gas-phase dissociation PO(OMe) → PO + OCH3 | ωB97M-V//ωB97X-D3(BJ) (remark: not checked against measurements) | BDE at 0 K: 4.32 eV
orthorhombic Pca2₁ HfO2, ε_biax = +3%, (001) film, monodomain, axes: 1 long, 3 along P (P = 0 in fluorite) | PBEsol (remark: not checked against measurements) | elastic stiffness constant C44: 83 GPa | elastic stiffness constant C55: 56 GPa | elastic stiffness constant C66: 95 GPa
gas-phase dissociative electron attachment e⁻ + Ru(C2Me2)(CO)3 → Ru(CO)3⁻ + MeC≡CMe, C2Me2: 2-butyne | ωB97M-V//ωB97X-D3(BJ) (remark: not checked against measurements) | thermodynamic threshold energy at 0 K: 0.25 eV
gaseous GeClI2⁻, singlet, anion of: chlorodiiodogermyl radical | ωB97X-D3(BJ) | vibrational zero-point energy: 0.063 eV